PBEsol predicts that In6P3As2Sb [P3m1] has a lattice parameter a of 4.280 angstrom, a unit cell dimension c of 21.04 angstrom, a crystal density of 5.241 g/cm^3, an average nearest-neighbour interatomic distance of 2.588 angstrom, a minimum first-shell distance around P of 2.533 angstrom and a longest P–X distance (X = first-shell neighbor) of 2.593 angstrom.
PBE predicts that florenskyite (TiFeP) has a net magnetization of 0.00 Bohr magnetons per atom.